{"formula": "Y₄S₃O₄", "sg": "Amm2", "xc": "SCAN", "average electron effective mass [m0]": 0.39}
{"formula": "AlSbSe", "sg": "Cm", "xc": "rev-vdW-DF2", "average electron effective mass [m0]": 0.53}
{"formula": "B₇As₃Sb₄", "sg": "R3", "case": "-3.6% biaxial strain in the (0001) plane", "xc": "DFT (PBEsol)", "average electron effective mass [m0]": 0.33}
{"formula": "MgHCl", "sg": "P63/mmc", "case": "+2.25% biaxial strain in the (11-20) plane", "xc": "GLLB-SC", "average electron effective mass [m0]": 0.49}
{"formula": "AlTlO₂", "sg": "Ima2", "xc": "DFT (PBEsol)", "average electron effective mass [m0]": 0.51}
{"formula": "CH₄N₂Se", "sg": "Pnma", "case": "on the lattice of CH4N2S", "xc": "r²SCAN+D3(BJ)", "average electron effective mass [m0]": 1.46}
{"formula": "TiSSe", "sg": "I2₁2₁2₁", "xc": "DFT (PBEsol)", "average electron effective mass [m0]": 1.32}
{"formula": "rock-salt ZnO", "sg": "Fm-3m", "case": "-1.5% uniaxial strain along [111]", "measured": "unstrained ZnO (wurtzite, P63mc): electron mass 0.24 m_e", "xc": "r2SCAN meta-GGA", "average electron effective mass [m0]": 0.22}
{"formula": "B₂S₂O₉", "sg": "C2", "case": "at 3 GPa", "xc": "HSE06+D3", "average electron effective mass [m0]": 0.60}
{"formula": "AlCrAc₂O₆", "sg": "P4/mmm", "xc": "mTASK", "remark": "not the ground state", "average electron effective mass [m0]": 0.59}
{"formula": "PbSnS2", "sg": "Amm2", "case": "-1% biaxial strain in the (001) plane", "xc": "optB88-vdW", "average electron effective mass [m0]": 0.21}
{"formula": "C₁₈H₁₄O₂S₂", "sg": "P1̄", "case": "at 4 GPa", "xc": "HISS", "average electron effective mass [m0]": 0.85}
{"formula": "ordered Mg₀.₅Cd₀.₅Se₀.₇₅Te₀.₂₅", "sg": "C2", "xc": "DFT (PBEsol)", "average electron effective mass [m0]": 0.13}
{"formula": "SnCaK₂O₄", "sg": "P2/m", "xc": "DFT (PBEsol)", "average electron effective mass [m0]": 0.34}
{"formula": "tetragonal TiCaO₃", "case": "+0.8% uniaxial strain along [100]", "xc": "DFT (PBEsol)", "remark": "doubtful", "average electron effective mass [m0]": 0.75}
{"formula": "Sn₂TiS₅Se", "sg": "Cm", "xc": "TM", "average electron effective mass [m0]": 1.20}